Computed values

## tetragonal LaYBi (I4/mmm)
r2SCAN+rVV10 results
magnetization M: 0.18 μB/atom

## orthorhombic YBi₅ (Cmmm)
r2SCAN+rVV10 results
N(EF) with SOC: 0.61 per eV per atom

## tetragonal CaPd₄P₃ (P4/mmm)
r2SCAN results
wavelength of the dip in reflectivity: 490 nm
R_min at the reflectivity dip: 28 %

## Zr2CuAu (P4mm)
r2SCAN results
remark: metallic, and in good metals electrons carry most of the heat
B/G: 2.43
P-wave velocity VP: 4.53 km/s
transverse elastic wave velocity vt: 2.34 km/s
vm: 2.62 km/s
Debye characteristic temperature: 294 K
κL,min: 0.73 W/m-K

## tetragonal CaPd₂Al₉ (I4₁/amd)
r2SCAN results
elastic constant C11: 136 GPa
elastic constant C12: 80.8 GPa
elastic constant C13: 77.7 GPa
elastic constant C33: 124 GPa
elastic constant C44: 26.8 GPa
elastic constant C66: 55.7 GPa

## monoclinic SrP₅ (P2₁/m)
r2SCAN results
shortest P–P bond length: 2.13 Å
minimum strontium–phosphorus bond distance d_min: 3.05 Å

## monoclinic Y₆C₂ON₂ (C2/m)
r2SCAN results
V/N: 16.9 Å3/atom

## orthorhombic TiGeO₄ (Cmmm)
r2SCAN results
shear modulus μ: 134 GPa
Young modulus: 338 GPa
negative ratio of transverse to axial strain: 0.27
calculated density: 5.17 g cm⁻³
bulk modulus of elasticity: 236 GPa
universal anisotropy index A^U: 1.5